When Cl₆HfSn (space group P3̄1c) is calculated with hybrid DFT (HSE06), the theoretical bandgap energy is 3.09 eV.